Task: estimate the revM11 result for AlN4Sc2Y [R-3m].
Answer: theoretical band gap 6.77 eV

Task: estimate the GW (G₀W₀@PBE) result for L10 IrTi.
Answer: theoretical band gap 0.00 eV
When IrTi (phase not stated) is measured, the band gap is 0 eV (a metal, no gap).

Q: What does r²SCAN give for D019 AlZr3?
A: The theoretical band gap is 0.00 eV.
As measured, AlZr3 (Pm-3m) has a band gap of 0 eV (a metal, no gap).

Q: What does HSE06 give for hexagonal perovskite BaNiO3?
A: The theoretical band gap is 3.34 eV.

Task: estimate the HSE06 result for orthorhombic ZnSiN2 [Pna21] (-1% biaxial strain in the (001) plane).
Answer: theoretical band gap 5.06 eV

Q: What does PBEsol give for Zr2AuAg [P4/mmm] (on the lattice of Zr2AuZn)?
A: The theoretical band gap is 0.00 eV.

Q: What does HSE06 give for ordered Cd0.2Zn0.8Se0.8Te0.2 [Imm2]?
A: The theoretical band gap is 1.59 eV.

Task: estimate the HSE06 result for Al3Ni2 [Immm] (biaxially strained by +1% in the (100) plane) (remark: doubtful: it relaxed to a cell whose proportions differ from the given one's by over 8%).
Answer: theoretical band gap 0.00 eV

Q: What does PBEsol+SOC give for GdLaO2 [C2/m]?
A: The theoretical band gap is 0.00 eV.

Task: estimate the HSE06 result for At2Cl2Cs2Pb [I4/mmm] ([110] axis strained uniaxially by -2%).
Answer: theoretical band gap 3.04 eV

Q: What does HSE06 give for Mg2Si [Fm-3m] (at 1.5 GPa)?
A: The theoretical band gap is 0.55 eV.
Experimentally, Mg2Si (antifluorite, Fm-3m) at ambient pressure has a band gap of 0.77 eV (0 K).

Q: What does HSE03 give for AlGa [P-6m2]?
A: The theoretical band gap is 0.00 eV.

Q: What does DD-PBE0 give for ordered AlP0.5As0.5 [P3m1]?
A: The theoretical band gap is 2.32 eV.

Q: What does HISS give for CdS2SeZn2 [C222] (biaxially strained by +0.5% in the (001) plane)?
A: The theoretical band gap is 2.39 eV.

Task: estimate the HSE12+SOC result for SrCa5Te6 [C2/m].
Answer: theoretical band gap 2.31 eV

Q: What does DD-r²SCANH give for CuGa2LiS3Se [Cm]?
A: The theoretical band gap is 2.47 eV.

Task: estimate the HSE06 result for O8Sr6Zr [Fm-3m] (+4.5% strain along [111], no Poisson relaxation).
Answer: theoretical band gap 4.96 eV

Q: What does r²SCANh give for Br6CdCs2Sn [Fm-3m] (with the lattice vectors of Cs2CdSnCl6)?
A: The theoretical band gap is 1.67 eV.

Q: What does HSE03+SOC give for Zr4N3O [Cmmm]?
A: The theoretical band gap is 0.00 eV.

Task: estimate the revTPSS result for ordered Mg0.875Cd0.125O [Pmmm] (with the lattice vectors of Mg7ZnO8).
Answer: theoretical band gap 3.31 eV

Task: estimate the r²SCAN result for O8Ru3Zr [Immm].
Answer: theoretical band gap 0.00 eV

Task: estimate the HSE06 result for MgCd2Zn2O5 [Imm2].
Answer: theoretical band gap 1.81 eV

Task: estimate the PBEsol result for Al2BP3 [I-4m2] (+4.5% shear strain between [110] and [001]).
Answer: theoretical band gap 0.64 eV

Q: What does PBEsol give for Li2GaScO4 [I-4]?
A: The theoretical band gap is 4.19 eV.